First-principles data

formula, functional, remark, reaction energy (each species adsorbed separately) [eV]
H-elimination step cyclo[CH(SiH2)CHCHCHCH]* → cyclo[CH(SiH)CHCHCHCH]* + H* on a NiSi(111) slab with Ni/Si termination, RPBE//rev-vdW-DF2, not checked against measurements, -0.34